First-principles data

gaseous Cr(C6H6)(CO)3, name: (benzene)tricarbonylchromium | r²SCAN-D4//ωB97X-D3(BJ) (remark: not checked against measurements; the double hybrid and the other functionals disagree; the ion is at best metastable; a dipole-bound anion wouldn't show in this basis) | electron affinity E(optimized neutral) − E(optimized anion): 0.41 eV
gaseous Cr(CO)2, name: dicarbonylchromium | B2GP-PLYP-D3(BJ)//ωB97X-D3(BJ) (remark: this method's mean absolute error is over its lab check's limit; a ground state's spin is unsure) | electron affinity E(optimized neutral) − E(optimized anion): 0.73 eV
gaseous BMe2(AsH3), name: (arsine)dimethylboron | CCSD(T)//ωB97X-D3(BJ) (remark: not checked against measurements; the neutral has a lower form; this method's vertical and adiabatic electronic energies are in an impossible order, so at least one is poor) | EA_ad (rearranged anion structure): 3.51 eV
gaseous ZrH4, name: zirconium tetrahydride | ωB97M-V//ωB97X-D3(BJ) | electron affinity E(optimized neutral) − E(optimized anion): 0.99 eV
gaseous Fe(C6H6)(C4H6), name: (benzene)(butadiene)iron | PBE0-D3(BJ)//ωB97X-D3(BJ) (remark: not checked against measurements; the double hybrid and the other functionals disagree; the ion is at best metastable) | electron affinity E(optimized neutral) − E(optimized anion): 0.07 eV | anion VDE: 1.18 eV
gaseous Ti(O)H, name: hydridooxotitanium | B2GP-PLYP-D3(BJ)//ωB97X-D3(BJ) (remark: this method's mean absolute error is over its lab check's limit) | electron affinity E(optimized neutral) − E(optimized anion): 1.07 eV
gaseous CoCp(PMe3), name: (cyclopentadienyl)(trimethylphosphine)cobalt | r²SCAN-D4//ωB97X-D3(BJ) (remark: not checked against measurements; more diffuse functions might bind the anion more; the ion is at best metastable; a dipole-bound anion wouldn't show in this basis) | electron affinity E(optimized neutral) − E(optimized anion): 0.15 eV
gaseous RhO3, name: rhodium trioxide | CCSD(T)//ωB97X-D3(BJ) | electron affinity E(optimized neutral) − E(optimized anion): 3.80 eV
gaseous CoCl2(NCMe), name: (acetonitrile)dichlorocobalt | CCSD(T)//ωB97X-D3(BJ) (remark: not checked against measurements; the ion may have a lower form) | adiabatic electron affinity (optimised anion fragmented but still loosely held together): 2.01 eV
gaseous V(NtBu)I3, name: (tert-butylimido)triiodovanadium | r²SCAN-D4//ωB97X-D3(BJ) (remark: not checked against measurements; the double hybrid and the other functionals disagree) | electron affinity E(optimized neutral) − E(optimized anion): 2.77 eV
gaseous WHEt4, name: tetraethylhydridotungsten | ωB97M-V//ωB97X-D3(BJ) (remark: not checked against measurements; a ground state's spin is unsure) | EA_ad (rearranged anion structure): 0.77 eV
gaseous Sn(OH)(iPr-amd), name: (N,N'-diisopropylacetamidinato)(hydroxo)tin | B2GP-PLYP-D3(BJ)//ωB97X-D3(BJ) (remark: not checked against measurements; the ion is at best metastable; a dipole-bound anion wouldn't show in this basis) | electron affinity E(optimized neutral) − E(optimized anion): -0.07 eV
gaseous MoO2, name: molybdenum dioxide | B2GP-PLYP-D3(BJ)//ωB97X-D3(BJ) (remark: this method's mean absolute error is over its lab check's limit) | electron affinity E(optimized neutral) − E(optimized anion): 1.87 eV
gaseous WCp(CO)2, name: dicarbonyl(cyclopentadienyl)tungsten | r²SCAN-D4//ωB97X-D3(BJ) (remark: a ground state's spin is unsure) | electron affinity E(optimized neutral) − E(optimized anion): 1.81 eV
gaseous As(OtBu)2, name: bis(tert-butoxo)arsenic | ωB97M-V//ωB97X-D3(BJ) (remark: not checked against measurements) | electron affinity E(optimized neutral) − E(optimized anion): 1.04 eV
gaseous MnCp(CO)2(OH2), name: aquadicarbonyl(cyclopentadienyl)manganese | B2GP-PLYP-D3(BJ)//ωB97X-D3(BJ) (remark: not checked against measurements; the double hybrid and the other functionals disagree; spin-contaminated) | adiabatic electron affinity (optimised anion fragmented but still loosely held together): 0.14 eV
gaseous Hf(vinyl)(NMe2)3, name: tris(dimethylamido)(vinyl)hafnium | PBE0-D3(BJ)//ωB97X-D3(BJ) (remark: not checked against measurements; the ion is at best metastable) | electron affinity E(optimized neutral) − E(optimized anion): -0.25 eV | anion VDE: 0.35 eV
gaseous InH3(AsH3), name: (arsine)trihydridoindium | ωB97M-V//ωB97X-D3(BJ) (remark: not checked against measurements) | EA_ad (rearranged anion structure): 0.57 eV | VDE of the rearranged anion: 2.41 eV
gaseous SnCl4(PH3), name: tetrachloro(phosphine)tin | B2GP-PLYP-D3(BJ)//ωB97X-D3(BJ) (remark: not checked against measurements) | adiabatic electron affinity (optimised anion fragmented but still loosely held together): 2.43 eV | vertical detachment energy of the anion (weakly bound fragments): 3.69 eV
gaseous Zr(OMe)4(PH3), name: tetramethoxo(phosphine)zirconium | B2GP-PLYP-D3(BJ)//ωB97X-D3(BJ) (remark: not checked against measurements; the ion is at best metastable) | electron affinity E(optimized neutral) − E(optimized anion): -0.46 eV | anion VDE: 0.66 eV